{"formula": "Mg2MnPt3", "sg": "Cmmm", "xc": "r2SCAN", "size of the spin moment per manganese atom with spin-orbit interaction included [Bohr magnetons]": 4.06}
{"formula": "Mn2VW", "sg": "P4/mmm", "xc": "r2SCAN", "size of the spin moment per vanadium atom with spin-orbit interaction included [Bohr magnetons]": 1.80, "size of the spin moment per tungsten atom with spin-orbit interaction included [Bohr magnetons]": 0.60, "size of the spin moment per manganese atom with spin-orbit interaction included [Bohr magnetons]": 2.41, "total spin moment M_spin with spin–orbit coupling (SOC) [μB per formula unit]": 1.75}
{"formula": "NiO6OsSr", "sg": "P312", "xc": "r2SCAN+U", "size of the spin moment per nickel atom with spin-orbit interaction included [Bohr magnetons]": 1.62, "total spin moment M_spin with spin–orbit coupling (SOC) [μB per formula unit]": 1.99}
{"formula": "Cl6LiMnTl", "sg": "P312", "xc": "r2SCAN+U+rVV10", "size of the spin moment per manganese atom with spin-orbit interaction included [Bohr magnetons]": 4.45}
{"formula": "Ba2KO6Pu", "sg": "P2_1/c", "xc": "r2SCAN+U", "size of the spin moment per plutonium atom with spin-orbit interaction included [Bohr magnetons]": 1.14, "total spin moment M_spin with spin–orbit coupling (SOC) [μB per formula unit]": 0.97}
{"formula": "CsCu2F7Tl2", "sg": "I4/mmm", "xc": "r2SCAN+U", "size of the spin moment per copper atom with spin-orbit interaction included [Bohr magnetons]": 0.78}
{"formula": "I8In2Mn", "sg": "C2/m", "xc": "r2SCAN+U+rVV10", "size of the spin moment per manganese atom with spin-orbit interaction included [Bohr magnetons]": 4.63}
{"formula": "Cs3Y2PaSe6", "sg": "C2/m", "xc": "r2SCAN+rVV10", "size of the spin moment per protactinium atom with spin-orbit interaction included [Bohr magnetons]": 1.04}
{"formula": "CuFe2Pt4Rh", "sg": "P4mm", "xc": "r2SCAN", "size of the spin moment per iron atom with spin-orbit interaction included [Bohr magnetons]": 3.29, "size of the spin moment per rhodium atom with spin-orbit interaction included [Bohr magnetons]": 0.94, "total spin moment M_spin with spin–orbit coupling (SOC) [μB per formula unit]": 8.66}
{"formula": "MnNa2Pa2Se6", "sg": "C2/m", "xc": "r2SCAN+rVV10", "size of the spin moment per manganese atom with spin-orbit interaction included [Bohr magnetons]": 4.45, "size of the spin moment per protactinium atom with spin-orbit interaction included [Bohr magnetons]": 0.87}
{"formula": "Ba2NpO6U", "sg": "P-1", "xc": "r2SCAN+U", "size of the spin moment per uranium atom with spin-orbit interaction included [Bohr magnetons]": 1.56, "size of the spin moment per neptunium atom with spin-orbit interaction included [Bohr magnetons]": 2.47, "total spin moment M_spin with spin–orbit coupling (SOC) [μB per formula unit]": 4.77}
{"formula": "Cs3PaNp2Te6", "sg": "C2/m", "xc": "r2SCAN+rVV10", "size of the spin moment per protactinium atom with spin-orbit interaction included [Bohr magnetons]": 1.30, "size of the spin moment per neptunium atom with spin-orbit interaction included [Bohr magnetons]": 3.77, "total spin moment M_spin with spin–orbit coupling (SOC) [μB per formula unit]": 9.68}
{"formula": "CoIrTi2", "sg": "P4/mmm", "xc": "r2SCAN", "size of the spin moment per cobalt atom with spin-orbit interaction included [Bohr magnetons]": 1.66, "total spin moment M_spin with spin–orbit coupling (SOC) [μB per formula unit]": 1.75}
{"formula": "CrSbS4", "sg": "C2/m", "xc": "r2SCAN+rVV10", "size of the spin moment per chromium atom with spin-orbit interaction included [Bohr magnetons]": 2.68}
{"formula": "AgNiIrF6", "sg": "P-31c", "xc": "r2SCAN+U", "size of the spin moment per nickel atom with spin-orbit interaction included [Bohr magnetons]": 1.74}
{"formula": "Ga2Th3", "sg": "P4/mbm", "xc": "r2SCAN", "size of the spin moment per thorium atom with spin-orbit interaction included [Bohr magnetons]": 0.15, "total spin moment M_spin with spin–orbit coupling (SOC) [μB per formula unit]": 1.11}
{"formula": "S8SbV4", "sg": "F-43m", "xc": "r2SCAN", "size of the spin moment per vanadium atom with spin-orbit interaction included [Bohr magnetons]": 1.67, "total spin moment M_spin with spin–orbit coupling (SOC) [μB per formula unit]": 7.24}
{"formula": "CoFeHfTa", "sg": "F-43m", "xc": "r2SCAN", "size of the spin moment per hafnium atom with spin-orbit interaction included [Bohr magnetons]": 0.18, "size of the spin moment per tantalum atom with spin-orbit interaction included [Bohr magnetons]": 0.21, "size of the spin moment per iron atom with spin-orbit interaction included [Bohr magnetons]": 1.46, "size of the spin moment per cobalt atom with spin-orbit interaction included [Bohr magnetons]": 1.43, "total spin moment M_spin with spin–orbit coupling (SOC) [μB per formula unit]": 1.98}
{"formula": "Cs3F6U", "sg": "C2/m", "xc": "r2SCAN+U", "size of the spin moment per uranium atom with spin-orbit interaction included [Bohr magnetons]": 2.38, "total spin moment M_spin with spin–orbit coupling (SOC) [μB per formula unit]": 2.90}
{"formula": "AmCl8K2", "sg": "C2/m", "xc": "r2SCAN+rVV10", "size of the spin moment per americium atom with spin-orbit interaction included [Bohr magnetons]": 4.87, "total spin moment M_spin with spin–orbit coupling (SOC) [μB per formula unit]": 4.85}
{"formula": "Ag2AmBr8", "sg": "C2/m", "xc": "r2SCAN+rVV10", "size of the spin moment per americium atom with spin-orbit interaction included [Bohr magnetons]": 5.23}
{"formula": "Cm2CF2", "sg": "P-3m1", "xc": "r2SCAN", "absolute local spin moment on curium including SOC [Bohr magnetons]": 6.32}
{"formula": "Cl2I4Tl2V", "sg": "C2/m", "xc": "r2SCAN+U+rVV10", "size of the spin moment per vanadium atom with spin-orbit interaction included [Bohr magnetons]": 1.06, "total spin moment M_spin with spin–orbit coupling (SOC) [μB per formula unit]": 1.02}
{"formula": "P8VW3", "sg": "Cm", "xc": "r2SCAN", "size of the spin moment per vanadium atom with spin-orbit interaction included [Bohr magnetons]": 0.43, "total spin moment M_spin with spin–orbit coupling (SOC) [μB per formula unit]": 0.58}